Computed values

According to HSE06, Ru on Ti's site in rutile TiO2 (P42/mnm) (charge +2, spin 1, about C2 symmetry, nucleus: Ti with 6 O at 1.83 to 2.12 Å, 3.04 Å from the atom with the most spin, mean of 2 alike) (remark: not checked against measurements) has a quadrupole coupling constant eQV_zz/h for titanium-47 of -16.6 MHz and an asymmetry of the EFG tensor of 0.88.